First-principles data

rhombohedral Al₄CoCuTi₂ in R3̄m, neutral v_Al (8-fold site), 32-atom cell, chemical potentials of the pure elements / r²SCAN+rVV10 (remark: doubtful: it includes the strain energy of another functional's geometry) / formation energy -1.05 eV
delafossite copper gallium oxide in R3̄m, Hg_Ga, Hg doping level: 25% / TM (remark: doubtful: the moment doesn't fit the electron count, so bands are partly filled on this k-mesh) / net spin moment of the cell 0.740 μB / largest spin moment on one atom 0.107 μB
rhombohedral Ge₄PdPt in R3̄m, neutral Pd_Pt, 24-atom cell, chemical potentials of the pure elements / PBEsol / formation energy 0.31 eV
trigonal Ga₃Rh₂Ru in P3̄m1, neutral v_Rh (site 3 of 3), 36-atom supercell / r²SCAN / density of states within about 0.4 eV of the Fermi level 0.295 states/eV per atom
Ca3Cu2Zn2P4 in P-3m1, Sb substituting for P (3-fold site), 1 in 12 / r²SCAN / substitution energy 1.03 eV
monoclinic CoF₅Mg in C2/c, neutral v_Co, 28-atom supercell / r²SCAN0 (remark: not the ground state; doubtful) / calculated widest gap near the Fermi level 1.001 eV
Ca4NiS6 in R-3c / r²SCAN / mean electron effective mass 0.40 electron masses
CuTe₂Ti₆, slab cut parallel to the (101̄0) plane, roughly 12 angstroms thick, using the ordered phase's crystallographic axes, outermost titanium atoms replaced by zirconium / PBEsol / work function 3.59 eV
rhombohedral LaNi₁₄Y₃ in R3m / r²SCAN / formation energy -0.31 eV per atom
trigonal Co₂Ge₂NiPd in P3m1, (112̄0) surface plane, 4.0 Å thick film / PBEsol / mean distance to the nearest neighbour 2.389 Å / distance between the film's outermost nuclei 2.350 Å / shortest distance between two atoms 2.298 Å
orthorhombic Fe₃IrRu₅ in Imm2 / PBEsol / net magnetic moment 0.56 μB per atom
cubic AgMgPdZr in F4̄3m, (110) surface plane, 4.6 Å thick film / TM (remark: doubtful: it includes the strain energy of another functional's geometry) / surface energy 1.57 J/m²
Na4Lu4Se5S3 in Cm / PET-OMAD-S (machine-learned potential) / transverse speed of sound in a polycrystal 2.108 km/s / elastic Debye temperature 244.3 K
monoclinic IrLa₂NiRu₂ in C2/m / vdW-DF-C09 (remark: doubtful: it includes the strain energy of another functional's geometry) / energy of mixing from La2Ru3Ni and La2Ir3Ni in the R-3m structure 1.442 meV/atom
trigonal dizirconium carbide (Zr₂C) in P3̄m1 / r²SCAN+SOC / density of states within about 0.4 eV of the Fermi level 0.733 states/eV per atom
tetragonal AsBaGaRh₂ in I4mm, (100) surface plane, 8.4 Å thick film / r²SCAN / mean distance to the nearest neighbour 2.581 Å / distance between the film's outermost nuclei 6.664 Å / shortest distance between two atoms 2.354 Å